First-principles data

According to DFT-LDA, Ni2B [I4/mcm] has a calculated bandgap energy of 0.0 eV. In experiments on Ni2B (I4/mcm), the band gap is 0 eV (metallic, no gap). According to HSE, Ca4 O1 S3 [Pmn2_1, orthorhombic] has a calculated smallest valence-to-conduction band gap at the same k-point of 3.896 eV. At the GGA-PBEsol level, Hg2 Pt3 [P-3m1, trigonal] shows a lowest ω_opt(Γ) (< 0 if imaginary) of 31.40 cm-1. According to r²SCAN, As1 Fe2 P1 Te2 [P-1, triclinic] (remark: doubtful) has a hole effective mass (harmonic mean over directions) of 1.629 m_0. According to r²SCAN, GaAlN2 [Pmmn] (at 4 GPa) has a lattice parameter a of 2.908 angstrom, a cell length b of 4.108 angstrom, a c-axis lattice parameter of 5.825 angstrom, a density of 5.953 g/cm3, an average nearest-neighbor distance of 2.027 angstrom and a min. Al–1NN distance of 2.010 angstrom. At the GGA-PBEsol level, Hg2 Mg2 S3 Se1 [Pm, monoclinic] shows a bulk modulus K of 55 GPa. According to r²SCAN, Ga1 Pd2 Sr1 [R-3m, rhombohedral] has a mean atomic volume of 22 Å³/atom. According to GGA-PBEsol, Ga1 In2 N4 Sc1 [P3m1, trigonal] has a heat of formation of -0.5 eV atom⁻¹. At the r2SCAN+SOC level, Zr4Hf3TiGe4 [I-42m] shows a heat of formation of -0.7 eV atom⁻¹. At the LAK level, Au2 Ga2 Se3 Te1 [C2, monoclinic] shows a calculated smallest valence-to-conduction band gap at the same k-point of 0.599 eV. According to r²SCAN, Ca1 Cu5 [F-43m, cubic] (remark: doubtful: two programs disagree under PBEsol) has a ρ × λ (directional average) of 12.32 10⁻¹⁶ Ω m². According to AM05, Al1 H1 O3 Sr2 [I4mm, tetragonal] has a mean electronic dielectric constant ε∞ of 3.856, a zero-frequency electronic refractive index (directional average) of 1.964 and a ne − no of 0.024. According to GGA-PBEsol, Co1 Fe1 Sb1 [P4/nmm, tetragonal] has a calculated bandgap energy of 0.0 eV. According to r²SCAN, Ca1 Pb3 Se4 [Cmmm, orthorhombic] has a lowest ω_opt(Γ) (< 0 if imaginary) of 37.85 cm-1. According to r²SCAN, Cd2 Hg2 Se5 Zn1 [R3m, rhombohedral] (biaxially strained by +2.4% in the (10-10) plane) has a lattice parameter a of 4.224 angstrom, a c-axis lattice parameter of 53.96 angstrom, a density of 6.340 g/cm3, an average nearest-neighbor distance of 2.614 angstrom, a min. Hg–1NN distance of 2.673 angstrom and a distance from Hg to its farthest first-shell neighbor of 2.688 angstrom. According to HSE, Y2Ni2Te [P-6m2] has a mean atomic volume of 22 Å³/atom. At the r²SCAN level, Al2 Cd2 Ga1 [P2/m, monoclinic] shows an electronic DOS in a window of about ±0.2 eV centered on the Fermi energy of 0.384 states/eV per atom, an isotropically averaged Drude plasma energy of 10.17 eV and a ρ × λ (directional average) of 6.748 10⁻¹⁶ Ω m². According to r²SCAN, Fe1 Ru1 Sc1 Ti1 [F-43m, cubic] (same cell size and shape as ScZrRuFe) (remark: doubtful; without LO-TO splitting) has a highest-frequency Γ mode without LO–TO splitting of 243 cm-1. At the GGA-PBEsol level, hexagonal palladium silicide shows a phonon resistivity ρph perpendicular to c at T = 300 K of 22.82 μΩ·cm, a phonon-limited electrical resistivity ρc at 300 K of 16.34 μΩ·cm, an electron-phonon coupling constant λ of 0.308 and an electronic mean free path at T = 300 K of 9.986 nm. Experiment gives it a resistivity of 18.91 μΩ cm (single crystal, in the basal plane, 293 K) and a resistivity of 13.73 μΩ cm (single crystal, along c, 293 K). At the HSE level, Bi3 La3 Lu1 Sb3 Y2 [Cm, monoclinic] shows an electronic DOS in a window of about ±0.4 eV centered on the Fermi energy of 0.105 states/eV per atom and a mixing enthalpy with respect to R3m LaYSbBi and R3m LaLuSbBi of 0.732 meV/atom. According to GW (G₀W₀@HSE06), Ga2 Mg3 O6 [R3m, rhombohedral] has a calculated bandgap energy of 5.1 eV. According to PBEsol+U, Cl4 Cs1 F2 K1 Mn1 [I-4m2, tetragonal] has a net spin moment of 0.3 μB/atom. According to SevenNet-0+D3(BJ) (machine-learned potential), Ba1 S3 Si1 [C2/m, monoclinic] (remark: without LO-TO splitting) has a highest-frequency Γ mode without LO–TO splitting of 538 cm-1. At the DFT-LDA level, Cu1 Ir3 [Cmmm, orthorhombic] shows a mean atomic volume of 13 Å³/atom.